DFT results

Crystal & Method & Remark & Result \\
\hline
AlAsSb (Sb fraction 0.625)/AlGaAs (Al fraction 0.375) heterojunction (substrate: GaP$_{0.375}$Sb$_{0.625}$(001)) & HSE06 with spin–orbit coupling & - & electron barrier from the first layer into the second -0.284 eV; hole barrier from the first layer into the second 0.200 eV; calculated first layer's gap 1.36 eV; calculated second layer's gap 1.28 eV \\
InAsSb (Sb fraction 0.9375)/InGaSb (In fraction 0.5625) heterojunction (substrate: InP$_{0.0625}$Sb$_{0.9375}$(110)) & HSE06 with spin–orbit coupling & a layer has next to no gap & electron barrier from the first layer into the second -0.0694 eV; hole barrier from the first layer into the second -0.0789 eV; calculated first layer's gap 0.0108 eV; calculated second layer's gap -0.138 eV \\
In$_{0.0625}$Al$_{0.1875}$Ga$_{0.75}$As/InAlAs (In fraction 0.375) heterojunction (substrate: InP(001)) & HSE06 with spin–orbit coupling & - & electron barrier from the first layer into the second 0.351 eV; hole barrier from the first layer into the second 0.351 eV; calculated first layer's gap 0.909 eV; calculated second layer's gap 1.61 eV \\
Mg0.25Zn0.75O/ZnO on Mg0.25Zn0.75O(0001) & HSE06 with spin–orbit coupling & - & electron barrier from the first layer into the second -0.362 eV; calculated first layer's gap 3.04 eV; calculated second layer's gap 2.47 eV \\